At the PBEsol (partly with r²SCAN force constants) + T-matrix and Boltzmann transport level, B in an interstitial position in β-SiC (+1 charge state, 1 × 10²⁰ defects per cm³, excluding phonon scattering by free carriers) (remark: the same calculation in r2SCAN missed its lab check on dopants that give free carriers; the defect's scattering is probably a little low; may not be converged in the phonon mesh; from a small supercell, whose images affect the defect strongly) shows a lattice thermal conductivity at 300 K with defect scattering from force-constant changes only (defect mass neglected) of 301 W/m·K.